We ran r2SCAN+rVV10 on tricarbonyl(trimethylenemethane)ruthenium adsorbed on a full inhibitor layer of aniline (bound by aniline → C6H6N* + ½ H2; 3.0 per nm²), less one molecule per cell, on bare Rh(111) slab (slab cell with a surface area of 0.99 nm²) (remark: r2SCAN+rVV10's magnetism here may be an artefact) and found that its shortest H–Rh distance between the molecule and the surface (H in the molecule, Rh in the surface) is 2.65 Å, its Ru height of the precursor above the pristine layer's top heavy atom is 2.9 Å and its net Bader charge of the adsorbed molecule is -0.05 e.